DFT results

- gas-phase reaction ZnCl2(NMe3) → ZnCl2 + NMe3: ωB97M-V//PBE0-D3(BJ) (remark: not checked against measurements) bond dissociation enthalpy at 298 K 101.1 kJ mol⁻¹, Gibbs free energy change of the reaction at 298 K and 1 bar 61 kJ mol⁻¹, Gibbs free energy change of the reaction at 500 K and 1 bar 33 kJ mol⁻¹, Gibbs free energy change of the reaction at 700 K and 1 bar 5 kJ mol⁻¹
- the gas-phase reaction VOF3 → VOF2 + F: CCSD(T)//PBE0-D3(BJ) bond dissociation enthalpy at 298 K 479.1 kJ mol⁻¹